Computed values

Task: estimate the the study of a defect (r2SCAN, against HSE06's band edges, with one trapped carrier's self-interaction removed) result for hafnium-site yttrium (Y_Hf) in HfC₂N₄ (space group No. 60).
Answer: defect's formation energy in mid-gap, under the growth that favours it 0.93 eV

Task: estimate the the study of a defect (r2SCAN, against HSE06's band edges) result for the hydrogen interstitial (Hᵢ) in Al₁₄Sr₁₂O₃₃ (space group No. 82).
Answer: defect's formation energy in mid-gap, under the growth that favours it -1.11 eV

Task: estimate the the study of a defect (r2SCAN, against HSE06's band edges) result for the hydrogen interstitial (Hᵢ) in SnLa₃O₆ (space group No. 148).
Answer: defect's formation energy in mid-gap, under the growth that favours it 0.31 eV

Q: What does the study of a defect (r2SCAN+rVV10, against HSE06's band edges) give for silicon-site cobalt (Co_Si) in CdAg₂SiSe₃S (space group No. 8)?
A: The defect's formation energy in mid-gap, under the growth that favours it is 1.08 eV.

Task: estimate the the study of a defect (r2SCAN+rVV10, against HSE06's band edges) result for the zinc interstitial (Znᵢ) in TiS₃ (space group No. 11).
Answer: defect's formation energy in mid-gap, under the growth that favours it 1.99 eV and interstitial's formation energy in mid-gap, from its element 0.14 eV

Q: What does the study of a defect (r2SCAN, against HSE06's band edges, with one trapped carrier's self-interaction removed) give for interstitial Na in Mg2ZnO3 (space group P-3m1)?
A: The defect's formation energy in mid-gap, under the growth that favours it is 3.56 eV and the interstitial's formation energy in mid-gap, from its element is 2.90 eV.

Task: estimate the the study of a defect (r2SCAN+rVV10, against HSE06's band edges) result for Si on Te's site in CdBe4Te5 (space group I-4m2).
Answer: defect's formation energy in mid-gap, under the growth that favours it 1.25 eV

Task: estimate the the study of a defect (r2SCAN, against HSE06's band edges) result for Al on Ge's site in SnGe2Si (space group I-42d).
Answer: defect's formation energy in mid-gap, under the growth that favours it 0.24 eV

Q: What does the study of a defect (r2SCAN, against HSE06's band edges) give for silicon-site beryllium (Be_Si) in orthorhombic BaSiO₃?
A: The defect's formation energy in mid-gap, under the growth that favours it is 1.55 eV.

Q: What does the study of a defect (r2SCAN, against HSE06's band edges) give for the potassium interstitial (Kᵢ) in Cd₂OSe (space group No. 122)?
A: The defect's formation energy in mid-gap, under the growth that favours it is 1.08 eV and the interstitial's formation energy in mid-gap, from its element is -0.45 eV.

Task: estimate the the study of a defect (r2SCAN, against HSE06's band edges, with one trapped carrier's self-interaction removed) result for germanium-site aluminum (Al_Ge) in α-Mg₂GeO₄.
Answer: defect's formation energy in mid-gap, under the growth that favours it 1.07 eV

Task: estimate the the study of a defect (r2SCAN, against HSE06's band edges) result for the beryllium interstitial (Beᵢ) in InY₃O₆ (space group No. 148).
Answer: defect's formation energy in mid-gap, under the growth that favours it 1.70 eV and interstitial's formation energy in mid-gap, from its element -1.19 eV

Q: What does the study of a defect (r2SCAN, against HSE06's band edges) give for sulfur-site phosphorus (P_S) in InS (space group No. 58)?
A: The defect's formation energy in mid-gap, under the growth that favours it is 1.11 eV.

Task: estimate the the study of a defect (r2SCAN, against HSE06's band edges) result for scandium-site magnesium (Mg_Sc) in Sc₆Ba₅O₁₄ (space group No. 36).
Answer: defect's formation energy in mid-gap, under the growth that favours it -0.11 eV

Task: estimate the the study of a defect (r2SCAN+rVV10, against HSE06's band edges) result for the sodium interstitial (Naᵢ) in GaInCu₂Te₂Se₂ (space group No. 5).
Answer: defect's formation energy in mid-gap, under the growth that favours it 1.39 eV and interstitial's formation energy in mid-gap, from its element -0.40 eV

Task: estimate the the study of a defect (r2SCAN, against HSE06's band edges) result for the zinc interstitial (Znᵢ) in MoCa₃O₆ (space group No. 148).
Answer: defect's formation energy in mid-gap, under the growth that favours it -0.62 eV and interstitial's formation energy in mid-gap, from its element -0.62 eV